Simulation summary

| formula | space group | expt. | functional | calculated direct band gap [eV] |
|---|---|---|---|---|
| InZnCdOF5 | Cmm2, No. 35 | - | HSE06 | 3.73 |
| TlBa$_2$BiAsF$_5$ | P3m1 | - | HSE06 | 0.87 |
| Li2SrSiTe4 | Pnma | - | HSE06 | 2.55 |
| Bi$_2$GeSe$_4$ | Cm | - | HSE06 | 0.94 |
| Sr$_3$ZnSi$_2$O$_8$ | C2/c | - | HSE06 | 6.14 |
| CuAu-ordered CuInS$_2$ | - | CuInS2 (I-42d): band gap = 1.53 eV (bulk) | HSE06 | 1.12 |
| ilmenite-type ZnGeO$_3$ | - | - | HSE06 | 4.61 |
| Al7Te10 | R32 | - | HSE06 | 2.16 |